the reaction acac* → CH3CCHC(CH3)O* + O* on Mo(110), acac: acetylacetonate
functional: rev-vdW-DF2
remark: this method missed its lab check
activation energy from the adsorbed reactant: 0.35 eV

reaction Ru(cyclo[C(CH2CH3)CCHCHCH])(dmpd)* → Ru(dmpd)* + cyclo[C(CH2CH3)CCHCHCH]* on Ru(10-15), dmpd: 2,4-dimethylpentadienyl
functional: r2SCAN+rVV10//rev-vdW-DF2
remark: the same calculation in rev-vdW-DF2 missed its lab check
activation energy from the adsorbed reactant: 1.05 eV